compound, symmetry, system, method, remark, surface energy [J/m2]
(101)-oriented tetragonal Bi1 Zr1 surface, P4/nmm, 13.4 Å film, LDA (VWN), doubtful: it includes the strain energy of another functional's geometry, 1.20
(10-10)-oriented α-lithium iodate surface, -, 4.7 Å film, SCAN, doubtful: it includes the strain energy of another functional's geometry, 0.30